1. m-hafnium oxide, Hf-site Mo, net spin 0 μB at charge +2 and 1 μB at charge +1: HISS (remark: the host also self-traps holes; such values missed their lab check) vertical PL energy, valence band hole captured by the defect at q = +1 1.14 eV, E_abs for hole photoemission to the valence band from q = +2 (vertical) 3.19 eV
2. diamond cubic Si (space group Fd-3m), Pt on Si's site next to interstitial H, net spin 0 μB at charge +1 and 1 μB at charge 0: r2SCAN (remark: such energies were too low in their lab check) vertical emission energy for radiative electron capture at charge state +1 0.49 eV, Franck-Condon photoionization energy for electron release from charge 0 0.69 eV, vertical PL energy, valence band hole captured by the defect at q = 0 0.08 eV, E_abs for hole photoemission to the valence band from q = +1 (vertical) 0.29 eV
3. α-quartz silica (space group P3221), O-site N, net spin 1 μB at charge 0 and 0 μB at charge -1: DD-r2SCAN (remark: such values missed their lab check) vertical emission energy for radiative electron capture at charge state 0 3.52 eV, Franck-Condon photoionization energy for electron release from charge -1 6.32 eV, vertical PL energy, valence band hole captured by the defect at q = -1 4.26 eV, E_abs for hole photoemission to the valence band from q = 0 (vertical) 7.06 eV
4. 4H-silicon carbide (space group P63mc), Si-site Cd, on the hexagonal site of Si, net spin 2 μB at charge 0 and 1 μB at charge -1: HSE06 (remark: such energies were too low in their lab check) vertical emission energy for radiative electron capture at charge state 0 1.90 eV, Franck-Condon photoionization energy for electron release from charge -1 2.49 eV, vertical PL energy, valence band hole captured by the defect at q = -1 0.65 eV, E_abs for hole photoemission to the valence band from q = 0 (vertical) 1.24 eV
5. gallium nitride, Ga-on-N antisite defect, net spin 2 μB at charge 0 and 1 μB at charge -1: HISS (remark: such values missed their lab check) vertical emission energy for radiative electron capture at charge state 0 0.42 eV, Franck-Condon photoionization energy for electron release from charge -1 1.60 eV, vertical PL energy, valence band hole captured by the defect at q = -1 2.46 eV, E_abs for hole photoemission to the valence band from q = 0 (vertical) 3.64 eV
6. monoclinic gallium oxide, Ga-site W, on the Ga site with 6 O neighbours at a mean 2.00 Å, net spin 1 μB at charge +2 and 2 μB at charge +1: HISS (remark: such values missed their lab check) vertical emission energy for radiative electron capture at charge state +2 0.83 eV, Franck-Condon photoionization energy for electron release from charge +1 3.05 eV
7. beta-silicon nitride (space group P63/m), N-site Se, on the N site with 3 Si neighbours at a mean 1.73 Å, net spin 1 μB at charge +2 and 0 μB at charge +1, in a metastable form at charge +1: DD-r2SCAN (remark: such values missed their lab check) vertical emission energy for radiative electron capture at charge state +2 5.28 eV, Franck-Condon photoionization energy for electron release from charge +1 6.90 eV, E_abs for hole photoemission to the valence band from q = +2 (vertical) 1.67 eV
8. gallium arsenide, Ga monovacancy, net spin 1 μB at charge -2 and 0 μB at charge -3: r2SCAN (remark: such energies were too low in their lab check) vertical emission energy for radiative electron capture at charge state -2 0.25 eV, E_abs for hole photoemission to the valence band from q = -2 (vertical) 0.71 eV
9. monoclinic ZrO2 (space group P21/c), Hg on Zr's site, net spin 1 μB at charge -3 and 0 μB at charge -4: DD-r2SCAN (remark: one charge is never the lowest (negative U); it has rearranged away from the named sites; such values missed their lab check) vertical emission energy for radiative electron capture at charge state -3 0.31 eV, Franck-Condon photoionization energy for electron release from charge -4 3.24 eV
10. IGZO (space group P2/m), In monovacancy, with its cations ordered, on the In site with 6 O neighbours at a mean 2.19 Å, net spin 1 μB at charge -2 and 0 μB at charge -3: r2SCAN (remark: such energies were too low in their lab check) vertical emission energy for radiative electron capture at charge state -2 0.70 eV, E_abs for hole photoemission to the valence band from q = -2 (vertical) 1.10 eV
11. Si2N2O (space group Cmc21), vacancy of Si, net spin 1 μB at charge -3 and 0 μB at charge -4: DD-r2SCAN (remark: an unsure charge correction; such values missed their lab check) vertical emission energy for radiative electron capture at charge state -3 1.50 eV, Franck-Condon photoionization energy for electron release from charge -4 3.63 eV, vertical PL energy, valence band hole captured by the defect at q = -4 4.42 eV, E_abs for hole photoemission to the valence band from q = -3 (vertical) 6.55 eV